Q: What does GGA-PBEsol give for CrB-type GaLa(100) [Cmcm, #63] (8.9 Å thick film)?
A: The calculated band gap is 0.0 eV.

Q: What does HSE give for Pd12Rh2Co [C2/m, #12]?
A: The spin polarisation near the Fermi level is -64.51 % and the largest spin moment on one atom is 2.474 μB.

Task: estimate the vdW-DF-C09 result for Cu2HfSe3 [P21/m] (remark: doubtful).
Answer: hole mass (harmonic mean over directions) 0.697 m_e

Task: estimate the HSE result for a Ga-on-Hf substitution (4-fold site) in Hf3Si2 [P4/mbm, #127] (1 out of 18).
Answer: density of states within about 0.4 eV of the Fermi level 0.413 states/eV per atom

Task: estimate the HSE result for the (11-20) surface of Ca2AgAuAs2 [P-6m2] (4.4 Å film).
Answer: calculated smallest direct gap 1.271 eV

Task: estimate the rev-vdW-DF2 result for ordered Si0.5Ge0.25Sn0.25(100) [Ama2, #40] (H-passivated thin film, t = 12.1 Å).
Answer: calculated band gap 0.6 eV

Task: estimate the BLYP result for In2Ti6N [P4/mmm, #123].
Answer: formation energy -0.5 eV per atom

Task: estimate the AM05 result for PtPd7Mo4 [C2, #5] (remark: doubtful: it includes the strain energy of another functional's geometry).
Answer: energy of mixing from MoPt2 and MoPd2 in the Immm structure -6.267 meV/atom

Q: What does r²SCAN give for the (110) surface of Ta3W4Cr [P4/mmm] (4.5 Å film)?
A: The mean distance to the nearest neighbour is 2.560 Å, the distance between the film's outermost nuclei is 2.227 Å and the shortest distance between two atoms is 2.364 Å.

Task: estimate the HSE result for ordered CdS0.4Se0.4Te0.2 [Cm, #8].
Answer: calculated band gap 1.2 eV

Q: What does HSE06+D3(BJ) give for a neutral S vacancy (site 4 of 4) in NbMo2ReS8 [Imm2] (24-atom cell, from the pure elements) (remark: doubtful: it includes the strain energy of another functional's geometry)?
A: The formation energy is 3.7 eV.

Task: estimate the r²SCAN result for ordered Zr0.5Ti0.5Ge0.5Si1.5 [C2, #5].
Answer: density of states within about 0.2 eV of the Fermi level 0.337 states/eV per atom

Task: estimate the HSE result for ZrMgN2 [R-3m, #166].
Answer: calculated band gap 2.0 eV

Q: What does MACE-MPA-0 (machine-learned potential) give for a Ru-on-Ge substitution in Fe13Ge3 [Pm-3m, #221] (1 out of 6)?
A: The substitution energy is 1.1 eV.

Q: What does GGA-PBEsol give for caesium hexafluorotitanate(110) [Fm-3m, #225] (6.4 Å thick film)?
A: The calculated smallest direct gap is 5.175 eV.

Task: estimate the HISS result for CrNb3(110) [Fm-3m, #225] (9.0 Å thick film) (remark: doubtful: it includes the strain energy of another functional's geometry).
Answer: surface energy 2.5 J/m²

Task: estimate the AM05 result for Zn6La2Ge3 [P-62m, #189].
Answer: density of states within about 0.4 eV of the Fermi level 0.186 states/eV per atom

Q: What does r²SCAN+SOC give for a Na-on-Si substitution in CaF2-type cobalt disilicide (1 out of 16)?
A: The density of states within about 0.4 eV of the Fermi level is 0.400 states/eV per atom.

Q: What does HISS give for a two-dimensional (2D) nanosheet of ordered HfS1.2Se0.8 [C2/m, #12] (2-layer stack)?
A: The ionization energy is 6.9 eV.

Q: What does GGA-PBEsol give for MoZr2B6 [P6/mmm, #191]?
A: The density of states within about 0.4 eV of the Fermi level is 0.355 states/eV per atom.

Q: What does r²SCAN give for CuY2O4(110) [Cmce, #64] (7.4 Å thick film)?
A: The density of states within about 0.2 eV of the Fermi level is 0.209 states/eV per atom.

Q: What does GGA-PBEsol give for an Al-on-Ge substitution in CoTiGe [Pnma, #62] (1 out of 8)?
A: The density of states within about 0.4 eV of the Fermi level is 0.752 states/eV per atom.

Q: What does GGA-PBEsol give for a neutral vacant Si site (5-fold site) in Pt4MgCa2Si3 [P-4m2, #115] (30 atoms per supercell)?
A: The density of states within about 0.4 eV of the Fermi level is 0.506 states/eV per atom.

Q: What does r²SCAN give for a neutral Ag vacancy (next to 5 Ag, 1 Ru and 8 Sc) in Sc4RuAg3 [P4/mmm] (32-atom cell, from the pure elements)?
A: The formation energy is 1.5 eV.

Task: estimate the HSE result for the (110) surface of LaYAgCu [P4mm] (5.0 Å film) (remark: doubtful: it includes the strain energy of another functional's geometry).
Answer: surface energy 0.9 J/m²

Q: What does RS-DDH give for ordered K0.5Na0.5TlO [Cm, #8]?
A: The calculated widest gap near the Fermi level is 2.328 eV and the calculated gap between filled and empty levels is 2.328 eV.

Q: What does OFR2 give for a Cd-on-Ga substitution in AlGaSc [P-6m2, #187] (1 out of 12) (remark: doubtful: it includes the strain energy of another functional's geometry)?
A: The substitution energy is 0.6 eV.

Task: estimate the r²SCAN result for a Cr-on-Zr substitution in rocksalt zirconium mononitride (12.5% Cr doping).
Answer: density of states within about 0.4 eV of the Fermi level 0.395 states/eV per atom, spin polarisation near the Fermi level 14.13 %, net spin moment of the cell 2.323 μB and largest spin moment on one atom 2.388 μB

Q: What does r²SCAN give for a (110)-oriented slab of Ni3Sr2 (around 9 angstroms thick, outermost strontium swapped out for barium)?
A: The density of states within about 0.2 eV of the Fermi level is 0.856 states/eV per atom.

Task: estimate the r²SCAN+SOC result for a Cl-on-B substitution in Pt2SrB [P3212, #153] (1 out of 9).
Answer: density of states within about 0.4 eV of the Fermi level 0.311 states/eV per atom

Task: estimate the GGA-PBEsol result for ordered AlP0.4As0.6 [C2, #5].
Answer: formation energy -0.5 eV per atom

Task: estimate the r²SCAN result for a neutral Y self-interstitial in Zn2Y3Si4 [C2/m, #12] (27 atoms per supercell).
Answer: largest shift of a host atom 0.735 Å